(11-20)-oriented Ge₃C surface (space group P6₃mc, No. 186), 7.3 Å thick layer by PET-OMAD-S (machine-learned potential) -> γ_surf 0.70 J/m²
MgSnAs₂, (11-20)-oriented film, ~9 Å thick, indexed on the ordered crystal's axes, outermost As replaced by P by hybrid DFT (HSE06) -> calculated bandgap 1.16 eV
Li (lithium) (space group Fm-3m, No. 225) by DFT (PBEsol) -> cell length a 4.322 Å [experiment: a = 4.379 Å (fcc, 79 K)]
RbInBr₄ (space group P2₁/c, No. 14) by DFT (PBEsol) -> cell length a 7.997 Å, unit cell dimension b 7.215 Å, length of lattice vector c 7.138 Å, ρ_calc 4.207 g/cm³, average nearest-neighbour interatomic distance 2.755 Å, lattice parameter β (conventional cell) 94.74 °
(1 0 0)-oriented MnCoB₂ surface (space group Pmn2₁, No. 31), 6.0 Å thick layer by DFT (PBEsol) -> net magnetic moment μ 0.52 μB per atom
(0 0 1)-oriented CaMgO₄ surface (space group P2₁/c, No. 14), 10.3 Å thick layer by MACE-MPA-0+D3(BJ) (machine-learned potential) -> γ_surf 0.87 J/m²
WSeTe (space group R3m, No. 160), atomically thin sheet, 2-layer-thick film by DFT (LDA) -> calculated bandgap 0.93 eV
(11-20)-oriented ordered CsBr₀.₅Cl₀.₅ surface (space group R-3m, No. 166), 5.0 Å thick layer by LAK (remark: doubtful: it includes the strain energy of another functional's geometry) -> γ_surf 0.22 J/m²